First-principles data

1. bismuth nickel selenide BiNi2Se2 in #194: r2SCAN+rVV10 total DOS at the Fermi energy calculated with SOC 0.43 per eV per atom
2. MnIrPtAl in I-4m2: r2SCAN total DOS at the Fermi energy calculated with SOC 0.20 per eV per atom, cohesive energy with SOC 5.39 eV atom⁻¹
3. intermetallic HfRh5Ga4 in #123: r2SCAN total DOS at the Fermi energy calculated with SOC 0.28 per eV per atom
4. La2MgIr3Ge4 in P-4m2: r2SCAN total DOS at the Fermi energy calculated with SOC 0.55 per eV per atom
5. intermetallic LaIrIn3 in #62: r2SCAN total DOS at the Fermi energy calculated with SOC 0.38 per eV per atom
6. intermetallic BaAuSn4 in #63: r2SCAN total DOS at the Fermi energy calculated with SOC 0.47 per eV per atom
7. intermetallic In8SnBi2 in #71: r2SCAN total DOS at the Fermi energy calculated with SOC 0.39 per eV per atom
8. radium mercury fluoride Ra2HgF8 in #71: r2SCAN total DOS at the Fermi energy calculated with SOC 0.59 per eV per atom
9. delta-TaNi3: r2SCAN total DOS at the Fermi energy calculated with SOC 0.58 per eV per atom, cohesive energy with SOC 5.64 eV atom⁻¹
10. Y4InTe2 in Cmcm: r2SCAN+rVV10 total DOS at the Fermi energy calculated with SOC 0.61 per eV per atom
11. intermetallic CaAu3 in #59: r2SCAN total DOS at the Fermi energy calculated with SOC 0.34 per eV per atom
12. ordered Hf2.5Zr2.5Ga3 in #38: r2SCAN total DOS at the Fermi energy calculated with SOC 0.72 per eV per atom
13. Ta2CrB2 in P4/mbm: r2SCAN total DOS at the Fermi energy calculated with SOC 0.26 per eV per atom, cohesive energy with SOC 6.91 eV atom⁻¹
14. nickel aluminum antimonide Ni9AlSb2 in #123: r2SCAN total DOS at the Fermi energy calculated with SOC 0.38 per eV per atom
15. intermetallic HfNb2In in #44: r2SCAN total DOS at the Fermi energy calculated with SOC 1.03 per eV per atom
16. intermetallic ZrRhPtAu in #47: r2SCAN total DOS at the Fermi energy calculated with SOC 0.09 per eV per atom
17. rhodium thorium iodide RhTh2I2 in #12: r2SCAN+rVV10 total DOS at the Fermi energy calculated with SOC 0.61 per eV per atom
18. intermetallic Pd5Pt2Zn4 in #12: r2SCAN total DOS at the Fermi energy calculated with SOC 0.35 per eV per atom
19. intermetallic MgHfPd2 in #225: r2SCAN total DOS at the Fermi energy calculated with SOC 0.53 per eV per atom
20. CuCrTeO6 in P42nm: r2SCAN+U total DOS at the Fermi energy calculated with SOC 0.22 per eV per atom
21. tantalum vanadium phosphide TaVP in #189: r2SCAN total DOS at the Fermi energy calculated with SOC 0.43 per eV per atom, cohesive energy with SOC 6.07 eV atom⁻¹
22. intermetallic TiAuZn in #194: r2SCAN total DOS at the Fermi energy calculated with SOC 0.53 per eV per atom
23. Te in #12: r2SCAN+rVV10 total DOS at the Fermi energy calculated with SOC 0.20 per eV per atom
24. intermetallic Hf5AuZn4 in #123: r2SCAN total DOS at the Fermi energy calculated with SOC 0.50 per eV per atom
25. Sn3SbTe2 in #71: r2SCAN+rVV10 total DOS at the Fermi energy calculated with SOC 0.42 per eV per atom
26. La6PtSe3S2 in #12: r2SCAN+rVV10 total DOS at the Fermi energy calculated with SOC 0.45 per eV per atom
27. intermetallic Ru2HfGa in #123: r2SCAN total DOS at the Fermi energy calculated with SOC 0.51 per eV per atom
28. intermetallic FeSn in #12: r2SCAN total DOS at the Fermi energy calculated with SOC 0.50 per eV per atom
29. intermetallic Rh2HfAl in #139: r2SCAN total DOS at the Fermi energy calculated with SOC 0.28 per eV per atom, cohesive energy with SOC 6.13 eV atom⁻¹
30. La4Sb2Te in I-42d: r2SCAN+rVV10 total DOS at the Fermi energy calculated with SOC 0.97 per eV per atom
31. intermetallic BaPt3In4 in #166: r2SCAN total DOS at the Fermi energy calculated with SOC 0.45 per eV per atom
32. La2AgAuSi2 in P-6m2: r2SCAN total DOS at the Fermi energy calculated with SOC 0.30 per eV per atom